Calculated properties

Formula  Symmetry  Case  Functional  Remark  Result
MgYPd5AsP  P4mm  -  MACE-MPA-0 (machine-learned potential)  -  average volume per atom 16.6 Å³/atom
ordered Mg0.5Cd0.25Zn0.25Se  Cm  (010) surface, 8.3-Å-thick slab  HISS  -  electron affinity χ 3.43 eV
ordered Sb2S0.5Te2.5  -  neutral Sb antisite on the Te site (site 2 of 3) in a sheet, 40-atom supercell, elemental reference states  PET-MAD-S 1.6 (machine-learned potential)  -  defect formation energy 0.39 eV
Cu2ZnSnS4  I-4  Ge-for-Zn substitution, 1 out of 4  DFT-PBEsol  -  calculated HOMO-LUMO energy gap ΔEHL 0.000 eV
ordered HfSe1.5Te0.5  Pm  nanosheet, 2L  DFT-PBEsol  -  density of electronic states g(E) within roughly 0.2 eV on either side of the Fermi level 0.125 states/eV per atom
Ca3Ag3AsSb2  P-62m  (10-10) surface, 19.0 Å film  SCAN+rVV10  -  specific surface energy 1.00 J/m^2
CoPdHf3Si4  Cm  -  PET-OMat-S (machine-learned potential)  -  transverse wave speed cT in a polycrystalline solid 2.619 km s⁻¹; Debye temperature ΘD from the average sound velocity 348.2 K
CaIrPtSi2  P4/nmm  (100) surface, 4.1 Å film  DFT-PBEsol  -  workfunction 4.16 eV
Fe6Pd8CoNi  Cmmm  -  DFT-HSE06  -  density of electronic states g(E) within roughly 0.4 eV on either side of the Fermi level 0.312 states/eV per atom; spin polarization P close to the Fermi level -39.10 %; maximum local spin moment 3.629 μB
TiW7  P4/mmm  -  r2SCAN+SOC  -  density of electronic states g(E) within roughly 0.4 eV on either side of the Fermi level 0.403 states/eV per atom
WFePt2  I4/mmm  (100) surface, 3.8-Å-thick slab  EAM (force field)  -  specific surface energy 2.58 J/m^2
Cu2SiTe3  Cc  -  DFT-HSE06  -  mean bond length at the Te site for 4-fold coordination 2.576 Å
CrTaC2  P4/mmm  (110) surface, 4.3 Å film  r2SCAN+SOC  doubtful  net magnetization 0.55 Bohr magnetons per atom
Zr6AlO  R-3  neutral Al vacancy, 32-atom supercell, elemental reference states  DFT-r2SCAN  -  defect formation energy 3.95 eV
Pb5Sn2S5Se2  Cm  neutral S vacancy (site 5 of 5), 42-atom cell  mTASK  -  calculated widest band gap in the vicinity of the Fermi level 0.870 eV; calculated HOMO-LUMO energy gap ΔEHL 0.870 eV
MgYPd  P-62m  (10-10) surface, 19.2-Å-thick slab  DFT-HSE06  -  workfunction 3.03 eV